First-principles data

ωB97M-V//ωB97X-D3(BJ) run on the gas-phase dissociative ionization e⁻ + Y(SMe)3 → Y(SMe)2 + SMe⁺ (rearranged) + 2 e⁻ (remark: not checked against measurements) finished: thermochemical threshold at 0 K = 11.73 eV
PBE0-D3(BJ)//ωB97X-D3(BJ) run on gas-phase electron-impact dipolar dissociation of NbF₅(C4H8O) to NbF₅⁻ + C4H8O⁺ + e⁻, thf: tetrahydrofuran (remark: not checked against measurements) finished: thermochemical threshold at 0 K = 8.33 eV
r2SCAN-D4//ωB97X-D3(BJ) run on gas-phase ion-pair formation e⁻ + GaH2(hmds) → GaH2⁺ + hmds⁻ + e⁻, hmds: bis(trimethylsilyl)amido (remark: not checked against measurements) finished: thermochemical threshold at 0 K = 8.58 eV
r2SCAN-D4//ωB97X-D3(BJ) run on gas-phase dissociative ionization e⁻ + As(NH2)(NHtBu)2 → As(NHtBu)2⁺ + NH2 + 2 e⁻ (remark: not checked against measurements) finished: thermochemical threshold at 0 K = 8.26 eV
ωB97M-V//ωB97X-D3(BJ) run on gas-phase dissociative ionization e⁻ + HfI(NMe2) → HfI + NMe2⁺ (rearranged) + 2 e⁻ (remark: not checked against measurements) finished: thermochemical threshold at 0 K = 9.87 eV
CCSD(T)//ωB97X-D3(BJ) run on gas-phase dissociative ionization e⁻ + SiBr(NMe2)2 → Si(NMe2)2⁺ + Br + 2 e⁻ (remark: not checked against measurements) finished: thermochemical threshold at 0 K = 9.67 eV
ωB97M-V//ωB97X-D3(BJ) run on gas-phase dissociative ionization e⁻ + VPhCl3 → VPhCl2⁺ (rearranged) + Cl + 2 e⁻ (remark: not checked against measurements) finished: thermochemical threshold at 0 K = 11.32 eV
CCSD(T)//ωB97X-D3(BJ) run on gas-phase dissociative electron attachment e⁻ + BBr3(PMe3) → BBr2(PMe3) + Br⁻ (remark: not checked against measurements) finished: thermochemical threshold at 0 K = 0.64 eV
r2SCAN-D4//ωB97X-D3(BJ) run on the gas-phase dissociative ionization e⁻ + BCpMe2 → BMe2⁺ + Cp + 2 e⁻ (remark: not checked against measurements) finished: thermochemical threshold at 0 K = 9.48 eV
CCSD(T)//ωB97X-D3(BJ) run on gas-phase dissociative ionization e⁻ + NiCl2(SMe2) → NiCl(SMe2)⁺ + Cl + 2 e⁻ (remark: not checked against measurements) finished: thermochemical threshold at 0 K = 11.04 eV
CCSD(T)//ωB97X-D3(BJ) run on gas-phase dissociative ionization e⁻ + Mo(NMe2)2 → Mo(NMe2) + NMe2⁺ (rearranged) + 2 e⁻ (remark: not checked against measurements) finished: thermochemical threshold at 0 K = 9.09 eV
PBE0-D3(BJ)//ωB97X-D3(BJ) run on gas-phase dissociative ionization e⁻ + MnCp(CO)(PF3) → MnCp(PF3) + CO⁺ + 2 e⁻ (remark: not checked against measurements; a ground state's spin is unsure) finished: thermochemical threshold at 0 K = 15.20 eV